Task: estimate the DFT-HSE06 result for Ba₄Pb₃TiO₁₂ in Im-3m.
Answer: volume per atom 15 Å³/atom

Task: estimate the DFT-r2SCAN result for Ti₂IrTl in I4/mmm.
Answer: formation energy per atom -0.5 eV/atom

Task: estimate the r2SCAN+rVV10 result for RaPbO₃ in Pm-3m.
Answer: net magnetic moment μ 0.0 μB/atom

Q: What does r2SCAN+rVV10 give for MgSc2HfTe6 in P-31c?
A: The density is 5.94 g cm⁻³, the decomposition energy ΔEd (compound minus competing phases) is 9 meV/atom and the E_coh per atom is 4.41 eV/atom.

Task: estimate the r2SCAN+rVV10 result for Hf₂CuSi₂PSe in P4/nmm.
Answer: volume per atom 16 Å³/atom

Task: estimate the DFT-r2SCAN result for the (010) surface of Mg5Zn2O7 in C2/m.
Answer: γ_surf 1.0 J/m^2

Q: What does HSEsol give for Sm4Cd2PdPtO12 in P-1 (remark: 4f levels left out)?
A: The calculated band gap is 2.8 eV.

Q: What does DFT-r2SCAN give for Sc₂Ti₆WN₉ in R3m?
A: The bulk modulus B0 is 278 GPa.